DFT results

We ran r2SCAN+rVV10 on the (100) surface of Bi4Fe2O9 [C2] and found that its E_surf is 0.87 J/m^2. We ran DFT (r2SCAN) on AgAlF5(10-1) [C2/c] and found that its E_surf is 0.48 J/m^2. We ran DFT (r2SCAN) on MgGaNOF6(001) [Ima2] (remark: may be polar) and found that its E_surf is 0.58 J/m^2. When Cu2RhIrRe2S8(101) [I-42m] is calculated with DFT (r2SCAN) (remark: may be polar), the E_surf is 1.00 J/m^2. We ran r2SCAN+rVV10 on Rb3SbTe4(111) [Pnma] and found that its E_surf is 0.24 J/m^2. When Zr6MnRu3Al2O2(10-11) [R-3m] is calculated with DFT-PBEsol, the E_surf is 2.11 J/m^2. When K3MgHf2Ti2Te10(010) [P-1] is calculated with DFT (r2SCAN), the E_surf is 0.25 J/m^2. We ran r2SCAN+rVV10 on the (20-1) face of BiMo2O7(O3) [P21/m] and found that its E_surf is 0.31 J/m^2. When BaAuAs(10-11) [P63/mmc] is calculated with DFT (r2SCAN), the E_surf is 0.68 J/m^2. We ran DFT (r2SCAN) on Zr3O(11-21) [P6222] and found that its E_surf is 1.92 J/m^2. We ran DFT (r2SCAN) on Rb2ScInF6(111) [Fm-3m] and found that its E_surf is 0.06 J/m^2. We ran DFT (r2SCAN) on V5Rh3(100) [P-4m2] and found that its E_surf is 2.55 J/m^2. We ran DFT (r2SCAN) on Mn4Si2B(001) [I4/mmm] and found that its E_surf is 1.42 J/m^2. We ran r2SCAN+U on the (10-10) surface of ZnMnO2 [P3m1] and found that its E_surf is 1.06 J/m^2. We ran r2SCAN+U on the (100) surface of ZnMn4O5 [I4/m] and found that its E_surf is 1.07 J/m^2. When Ti3Ta4W3B8C4N2(10-15) [P-6m2] is calculated with DFT (r2SCAN), the E_surf is 3.28 J/m^2. We ran DFT-PBEsol on the (501) face of PrH3 (praseodymium trihydride) [Pnnm] and found that its E_surf is 0.83 J/m^2. When CrMoF6(11-26) [R-3] is calculated with r2SCAN+U, the E_surf is 1.26 J/m^2. We ran DFT (r2SCAN) on HfMn2B4(112) [Immm] and found that its E_surf is 2.47 J/m^2. When the (013) surface of CaBe4CN2 [Amm2] is calculated with DFT (r2SCAN) (remark: may be polar), the E_surf is 1.47 J/m^2. When the (011) face of ZrTiO4 (zirconium titanate) [P2/c] is calculated with DFT (r2SCAN), the E_surf is 0.73 J/m^2. We ran r2SCAN+rVV10 on the (110) face of CoF2 (cobalt fluoride) [Pbcn] and found that its E_surf is 0.74 J/m^2. When the (100) surface of As2TeS2 [Cmc21] is calculated with r2SCAN+rVV10 (remark: perhaps lowered by a distortion), the E_surf is 0.30 J/m^2. We ran r2SCAN+rVV10 on Tl2Sn2S3(20-1) [C2/c] and found that its E_surf is 0.31 J/m^2.